{"formula": "AlAgNa2P2", "sg": "Ibam, No. 72", "xc": "HSE06", "calculated least direct gap [eV]": 1.77, "density [g/cm³]": 3.41, "energy above competing phases [meV/atom]": -20}
{"formula": "ZnBaSbF", "sg": "P4/nmm, No. 129", "xc": "PBE", "energy of formation [eV/atom]": -1.81}
{"formula": "MoFeMn2O6", "sg": "R3, No. 146", "xc": "HSE06", "calculated band gap [eV]": 0.82}
{"formula": "Cu2PbBaO4", "sg": "I4mm, No. 107", "xc": "HSE06", "calculated least direct gap [eV]": 1.89, "density [g/cm³]": 7.26}
{"formula": "PbCl2", "sg": "Fm-3m", "xc": "r2SCAN", "net moment [μB/atom]": 0.00}
{"formula": "Li3Fe2PdF12", "sg": "P21/c", "xc": "r²SCAN+U", "largest altermagnetic splitting [eV]": 0.14, "mean altermagnetic splitting [eV]": 0.026, "lead of the best altermagnetic order over the best other [meV per magnetic atom]": -0.1}
{"formula": "NiRhSi2", "sg": "Pmn21", "xc": "r2SCAN", "energy of formation [eV/atom]": -0.66}
{"formula": "Ga2MnKO5", "sg": "C2/m, No. 12", "xc": "r²SCAN+U", "density [g/cm³]": 4.59, "energy above competing phases [meV/atom]": 80}
{"formula": "Tc2MnCaO6", "sg": "P42/nmc, No. 137", "xc": "r²SCAN+U", "calculated band gap [eV]": 0.95}
{"formula": "IrKRb2O6", "sg": "I4/m, No. 87", "xc": "r2SCAN", "volume [Å³/atom]": 17.3}
{"formula": "NiZrHf", "sg": "Pnma, No. 62", "xc": "r2SCAN", "bulk modulus [GPa]": 128}
{"formula": "Cs3CrO4F", "sg": "I4/mcm", "case": "compare: mixture", "xc": "RPBE against the same mixture", "energy in RPBE above the mixture of its competing phases [meV per atom]": 5}